First-principles data

wurtzite AlN, (Ca_Al–Ca_Al) defect complex, -1 charge state, S = 1/2, symmetry close to Cs by r²SCAN on HSE06 geometries -> net unpaired spin on all aluminum atoms combined 0.00 electrons, net unpaired spin on all calcium atoms combined 0.05 electrons, net unpaired spin on all nitrogen atoms combined 0.96 electrons